LaScCu4 in Cmmm, No. 65, substitutional Ni impurity at the Cu site, 1-in-16 replacement by DFT-PBEsol → DOS within ~0.4 eV of E_F 0.673 states/eV per atom
Ti3CoRu2Si3 in Amm2, No. 38 by hybrid DFT (HSE06) (remark: doubtful: it includes the strain energy of another functional's geometry) → enthalpy of formation -0.9 eV atom⁻¹
Al2B2N3As(010) surface in Cm, No. 8, 6.6 Å thick film by hybrid DFT (HSE06) → IP 4.9 eV
CaZn2Al2 in I4/mmm, No. 139, neutral Ca on the Al site, 25-atom simulation cell, with respect to the elemental phases by DFT (LDA) (remark: doubtful: it includes the strain energy of another functional's geometry) → energy of formation 1.1 eV